Calculated properties

Within PET-OMat-S (machine-learned potential), a (11-20) slab of ordered CdS0.2Te0.8 (R3m, #160) (4.6 Å thick) is found to have a surface energy of 0.1 J/m².